Simulation summary

decomposition of adsorbed SiI3N(C(CH3)(NCH3))(CH3) to adsorbed SiI2N(C(CH3)(NCH3))(CH3) and an adsorbed iodine atom on the silicon-terminated (111) surface of CoSi2 by harmonic transition-state theory on RPBE//rev-vdW-DF2 (remark: a lower, chelated state may have been missed; the reactant is unbound in this method, so this means little) → log10 of the forward rate constant in s⁻¹ at 200 °C 6.0, log10 of the forward rate constant in s⁻¹ at 300 °C 7.2, log10 of the forward rate constant in s⁻¹ at 400 °C 8.0
reaction of adsorbed cyclo[C(CH2)CHCHCHCH] with adsorbed O to adsorbed cyclo[C(CH)CHCHCHCH] and OH on Ir(111) by harmonic transition-state theory on optB88-vdW//rev-vdW-DF2 (remark: the same calculation in rev-vdW-DF2 missed its lab check on barriers) → log10 of the site-normalized forward rate constant in s⁻¹ at unit coverages, 200 °C -2.4, log10 of the site-normalized forward rate constant in s⁻¹ at unit coverages, 300 °C 0.3, log10 of the site-normalized forward rate constant in s⁻¹ at unit coverages, 400 °C 2.2, log10 of the reverse rate constant in s⁻¹ at 300 °C, per site at unit coverages 8.3
the reaction Al(Me-amd)I* → AlI* + Me-amd* on Al/Sc-terminated Al3Sc(111), Me-amd: N,N'-dimethylacetamidinate by harmonic transition-state theory on optB88-vdW//rev-vdW-DF2 (remark: the same calculation in rev-vdW-DF2 missed its lab check on barriers; DFT didn't follow the whole path) → log10 of the forward rate constant in s⁻¹ at 200 °C 5.6, log10 of the forward rate constant in s⁻¹ at 300 °C 6.5, log10 of the forward rate constant in s⁻¹ at 400 °C 7.1, log10 of the reverse rate constant in s⁻¹ at 300 °C, per site at unit coverages 10.3
elementary step HCOOH* → CHOH* + O* on EtCp-covered Ru(0001) (1.3 EtCp nm⁻²), surface cell area 1.59 nm² by harmonic transition-state theory on rev-vdW-DF2 (remark: this method missed its lab check on clean surfaces' barriers) → log10 of the forward rate constant in s⁻¹ at 200 °C 6.1, log10 of the forward rate constant in s⁻¹ at 300 °C 7.1, log10 of the forward rate constant in s⁻¹ at 400 °C 7.9
reaction Ni(EtCp)2* → Ni(EtCp)* + (EtCp)* on Ni-terminated δ-Ni2Si(100) (axes b < a < c) by harmonic transition-state theory on r2SCAN+rVV10//rev-vdW-DF2 (remark: the same calculation in rev-vdW-DF2 missed its lab check on barriers; the path may rise further; only an estimate, as no saddle converged) → log10 of the forward rate constant in s⁻¹ at 200 °C 5.5, log10 of the forward rate constant in s⁻¹ at 300 °C 6.7, log10 of the forward rate constant in s⁻¹ at 400 °C 7.5, log10 of the reverse rate constant in s⁻¹ at 300 °C, per site at unit coverages -17.4, log10 γ at 300 °C, γ = reaction probability per gas-surface collision 0.0
reaction TiCpCl* → Ti(Cp)* + Cl* on Si-terminated C54-TiSi2(111) by harmonic transition-state theory on optB88-vdW//rev-vdW-DF2 (remark: the same calculation in rev-vdW-DF2 missed its lab check on barriers) → log10 of the forward rate constant in s⁻¹ at 200 °C 10.1, log10 of the forward rate constant in s⁻¹ at 300 °C 10.6, log10 of the forward rate constant in s⁻¹ at 400 °C 10.9, log10 of the reverse rate constant in s⁻¹ at 300 °C, per site at unit coverages 9.2
the reaction Al(CH3)* → Al* + CH3* on Al-terminated γ-TiAl(110) by harmonic transition-state theory on optB88-vdW//rev-vdW-DF2 (remark: the same calculation in rev-vdW-DF2 missed its lab check on barriers) → log10 of the forward rate constant in s⁻¹ at 200 °C -0.6, log10 of the forward rate constant in s⁻¹ at 300 °C 1.6, log10 of the forward rate constant in s⁻¹ at 400 °C 3.2, log10 of the reverse rate constant in s⁻¹ at 300 °C, per site at unit coverages 10.7
*CH3CCHC(CH2)O → *CH3CCHC(CH)O + *H over Mo(321) by harmonic transition-state theory on r2SCAN+rVV10//rev-vdW-DF2 (remark: the same calculation in rev-vdW-DF2 missed its lab check on barriers) → log10 of the forward rate constant in s⁻¹ at 200 °C 5.7, log10 of the forward rate constant in s⁻¹ at 300 °C 7.0, log10 of the forward rate constant in s⁻¹ at 400 °C 7.9, log10 of the reverse rate constant in s⁻¹ at 300 °C, per site at unit coverages 1.9
reaction HCl* → Cl* + H* on Mo/N-terminated β-Mo2N(001) by harmonic transition-state theory on rev-vdW-DF2 (remark: this method missed its lab check on barriers) → log10 of the forward rate constant in s⁻¹ at 200 °C 11.6, log10 of the forward rate constant in s⁻¹ at 300 °C 11.6, log10 of the forward rate constant in s⁻¹ at 400 °C 11.6, log10 of the reverse rate constant in s⁻¹ at 300 °C, per site at unit coverages -5.2, log10 γ at 300 °C, γ = reaction probability per gas-surface collision 0.0
the reaction AlBrI* → AlI* + Br* on Al-terminated Al3Ti(110) by harmonic transition-state theory on r2SCAN+rVV10//rev-vdW-DF2 (remark: the same calculation in rev-vdW-DF2 missed its lab check on barriers) → log10 of the forward rate constant in s⁻¹ at 200 °C 8.5, log10 of the forward rate constant in s⁻¹ at 300 °C 9.2, log10 of the forward rate constant in s⁻¹ at 400 °C 9.7, log10 of the reverse rate constant in s⁻¹ at 300 °C, per site at unit coverages 12.1
the reaction Ru(acac)2(CO)2* → Ru(acac)(CO)2* + acac* on Al-terminated RuAl(100), acac: acetylacetonate by harmonic transition-state theory on r2SCAN+rVV10//rev-vdW-DF2 (remark: the same calculation in rev-vdW-DF2 missed its lab check on barriers) → log10 of the forward rate constant in s⁻¹ at 200 °C 9.3, log10 of the forward rate constant in s⁻¹ at 300 °C 10.3, log10 of the forward rate constant in s⁻¹ at 400 °C 10.9, log10 of the reverse rate constant in s⁻¹ at 300 °C, per site at unit coverages -8.7, log10 γ at 300 °C, γ = reaction probability per gas-surface collision 0.0
cleavage of iodine from surface-bound SiI3CH3, with SiI2CH3 and I both staying adsorbed, on tetragonal MoSi2(112) terminated by silicon by harmonic transition-state theory on RPBE//rev-vdW-DF2 (remark: the reactant is unbound in this method, so this means little) → log10 of the forward rate constant in s⁻¹ at 200 °C 9.7, log10 of the forward rate constant in s⁻¹ at 300 °C 10.4, log10 of the forward rate constant in s⁻¹ at 400 °C 10.8
the reaction Al(CH3)I2* → Al(CH3)I* + I* on Cu(111) by harmonic transition-state theory on optB88-vdW//rev-vdW-DF2 (remark: the same calculation in rev-vdW-DF2 missed its lab check on barriers) → log10 of the forward rate constant in s⁻¹ at 200 °C 12.0, log10 of the forward rate constant in s⁻¹ at 300 °C 12.1, log10 of the forward rate constant in s⁻¹ at 400 °C 12.2, log10 γ at 300 °C, γ = reaction probability per gas-surface collision 0.0
*MoOI4 → *MoI4 + *O on Mo3Si(110) (Si-terminated) by harmonic transition-state theory on r2SCAN+rVV10//rev-vdW-DF2 (remark: the same calculation in rev-vdW-DF2 missed its lab check on barriers) → log10 of the forward rate constant in s⁻¹ at 200 °C 6.9, log10 of the forward rate constant in s⁻¹ at 300 °C 7.9, log10 of the forward rate constant in s⁻¹ at 400 °C 8.7, log10 of the reverse rate constant in s⁻¹ at 300 °C, per site at unit coverages 5.8, log10 γ at 300 °C, γ = reaction probability per gas-surface collision 0.0
bond-scission step CH3C(O)2CHC(CH3)O(a) → acac(a) + O(a) on the Rh(111) slab, acac: acetylacetonate by harmonic transition-state theory on optB88-vdW//rev-vdW-DF2 (remark: the same calculation in rev-vdW-DF2 missed its lab check on barriers) → log10 of the forward rate constant in s⁻¹ at 200 °C 10.8, log10 of the forward rate constant in s⁻¹ at 300 °C 11.0, log10 of the forward rate constant in s⁻¹ at 400 °C 11.2, log10 of the reverse rate constant in s⁻¹ at 300 °C, per site at unit coverages 3.5
(CH3)3CN* decomposition to CH3C(CH3)N* and CH3* over the N-terminated (10-11) facet of epsilon-TaN by harmonic transition-state theory on optB88-vdW//rev-vdW-DF2 (remark: the same calculation in rev-vdW-DF2 missed its lab check on barriers) → log10 of the forward rate constant in s⁻¹ at 200 °C 1.6, log10 of the forward rate constant in s⁻¹ at 300 °C 3.6, log10 of the forward rate constant in s⁻¹ at 400 °C 5.0, log10 of the reverse rate constant in s⁻¹ at 300 °C, per site at unit coverages 0.2
the reaction SiFCH3* → SiCH3* + F* on Si-terminated tetragonal WSi2(112) by harmonic transition-state theory on r2SCAN+rVV10//rev-vdW-DF2 (remark: the same calculation in rev-vdW-DF2 missed its lab check on barriers; the surface itself rearranges) → log10 of the forward rate constant in s⁻¹ at 200 °C 4.1, log10 of the forward rate constant in s⁻¹ at 300 °C 5.6, log10 of the forward rate constant in s⁻¹ at 400 °C 6.6
reaction Pt(MeCp)(CH3)2* → Pt(MeCp)(CH3)* + CH3* on Si-terminated PtSi(011) (axes b < a < c) by harmonic transition-state theory on rev-vdW-DF2 (remark: this method missed its lab check on barriers; the barrier may be far too high, as the path may not begin at the reactant's lowest pose) → log10 of the forward rate constant in s⁻¹ at 200 °C 4.9, log10 of the forward rate constant in s⁻¹ at 300 °C 6.4, log10 of the forward rate constant in s⁻¹ at 400 °C 7.5, log10 of the reverse rate constant in s⁻¹ at 300 °C, per site at unit coverages -4.4
the reaction Ti(NH)I2* → Ti(NH)I* + I* on N/Ti-terminated TiN(100) by harmonic transition-state theory on RPBE//rev-vdW-DF2 (remark: no saddle was found on the path) → log10 of the forward rate constant in s⁻¹ at 200 °C 4.8, log10 of the forward rate constant in s⁻¹ at 300 °C 6.4, log10 of the forward rate constant in s⁻¹ at 400 °C 7.5, log10 of the reverse rate constant in s⁻¹ at 300 °C, per site at unit coverages 11.9
the reaction AlClF2* → AlF2* + Cl* on Al/Ir-terminated IrAl(110) by harmonic transition-state theory on optB88-vdW//rev-vdW-DF2 (remark: the same calculation in rev-vdW-DF2 missed its lab check on barriers; an earlier saddle may be higher) → log10 of the forward rate constant in s⁻¹ at 200 °C 7.6, log10 of the forward rate constant in s⁻¹ at 300 °C 8.6, log10 of the forward rate constant in s⁻¹ at 400 °C 9.2, log10 of the reverse rate constant in s⁻¹ at 300 °C, per site at unit coverages 9.6, log10 γ at 300 °C, γ = reaction probability per gas-surface collision 0.0
the reaction NiCp(NO)* + H* → Ni(NO)* + CpH* on Al/Ni-terminated NiAl(110) by harmonic transition-state theory on RPBE//rev-vdW-DF2 (remark: the saddle is only one stage's, and another may be higher; DFT didn't follow the whole path) → log10 of the site-normalized forward rate constant in s⁻¹ at unit coverages, 200 °C -6.2, log10 of the site-normalized forward rate constant in s⁻¹ at unit coverages, 300 °C -2.7, log10 of the site-normalized forward rate constant in s⁻¹ at unit coverages, 400 °C -0.2, log10 of the reverse rate constant in s⁻¹ at 300 °C, per site at unit coverages 6.8
reaction Rh(CH2CHCH2)(CO)2* → Rh(CH2CHCH2)(CO)* + CO* on Si-terminated MnP-type RhSi(011) (axes b < a < c) by harmonic transition-state theory on rev-vdW-DF2 (remark: this method missed its lab check on barriers) → log10 of the forward rate constant in s⁻¹ at 200 °C 8.4, log10 of the forward rate constant in s⁻¹ at 300 °C 9.3, log10 of the forward rate constant in s⁻¹ at 400 °C 10.0, log10 of the reverse rate constant in s⁻¹ at 300 °C, per site at unit coverages 6.1, log10 γ at 300 °C, γ = reaction probability per gas-surface collision 0.0
CCN* dissociation to C2* + N* on Si-terminated IrSi(011) (cell axes ordered b < a < c) by harmonic transition-state theory on rev-vdW-DF2 (remark: this method missed its lab check on barriers; a much lower path may exist) → log10 of the forward rate constant in s⁻¹ at 200 °C -16.6, log10 of the forward rate constant in s⁻¹ at 300 °C -11.4, log10 of the forward rate constant in s⁻¹ at 400 °C -7.8, log10 of the reverse rate constant in s⁻¹ at 300 °C, per site at unit coverages 0.6
reaction Al(Me-amd)* → Al* + Me-amd* on Al/Rh-terminated RhAl(110), Me-amd: N,N'-dimethylacetamidinate by harmonic transition-state theory on r2SCAN+rVV10//rev-vdW-DF2 (remark: the same calculation in rev-vdW-DF2 missed its lab check on barriers; DFT didn't follow the whole path) → log10 of the forward rate constant in s⁻¹ at 200 °C -4.9, log10 of the forward rate constant in s⁻¹ at 300 °C -2.2, log10 of the forward rate constant in s⁻¹ at 400 °C -0.4, log10 of the reverse rate constant in s⁻¹ at 300 °C, per site at unit coverages 8.8
reaction Al(CH3CH(CH2)CH3)2(N(CH3)2)* → Al(CH3CH(CH2)CH3)(N(CH3)2)* + CH3CH(CH2)CH3* on Al-terminated Al3Ta(110) by harmonic transition-state theory on rev-vdW-DF2 (remark: this method missed its lab check on barriers; the saddle is mainly another motion than the bond's breaking) → log10 of the forward rate constant in s⁻¹ at 200 °C 11.5, log10 of the forward rate constant in s⁻¹ at 300 °C 11.7, log10 of the forward rate constant in s⁻¹ at 400 °C 11.8, log10 of the reverse rate constant in s⁻¹ at 300 °C, per site at unit coverages 9.6, log10 γ at 300 °C, γ = reaction probability per gas-surface collision 0.0
the reaction CH2CCHCCH* → CHCCHCCH* + H* on Al/Co-terminated CoAl(110) by harmonic transition-state theory on rev-vdW-DF2 (remark: this method missed its lab check on barriers) → log10 of the forward rate constant in s⁻¹ at 200 °C 9.7, log10 of the forward rate constant in s⁻¹ at 300 °C 10.2, log10 of the forward rate constant in s⁻¹ at 400 °C 10.6, log10 of the reverse rate constant in s⁻¹ at 300 °C, per site at unit coverages 5.4, log10 γ at 300 °C, γ = reaction probability per gas-surface collision 0.0